Computed values

NbCu2CsTe4 [Pna21] by r²SCAN+rVV10 -> density 5.65 g/cm³, energy above competing phases -15 meV/atom, cohesive energy 3.82 eV/atom
Zn2GeON2 [P63mc] by DFT (r2SCAN) -> density 5.97 g/cm³, energy above competing phases 2 meV/atom, cohesive energy 3.97 eV/atom